DFT results

- low-density a-InGaZnO4 (ρ = 5.24 g/cm³), Ga atom (bonded to 4 O at 1.80 to 1.94 Å), pristine, quenched model 1: r²SCAN (remark: such values missed their lab check; a learned potential made the glass) nuclear quadrupole coupling constant C_Q of ⁷¹Ga 18.8 MHz, quadrupole asymmetry parameter η 0.46
- amorphous Ga2O3, Ga atom (bonded to 4 O; 2.36 Å from the defect) at interstitial H (charge -1; as a hydroxyl; nearest metals Ga at 2.4 Å, Ga at 2.4 Å, Ga at 2.8 Å, Ga at 3.0 Å and Ga at 3.3 Å): r²SCAN (remark: such values missed their lab check; a learned potential made the glass; metals trap two of the electrons, and in HSE06 such forms are almost never as stable as charge +1; includes a lasting rearrangement of the glass) nuclear quadrupole coupling constant C_Q of ⁷¹Ga -14.8 MHz, quadrupole asymmetry parameter η 0.66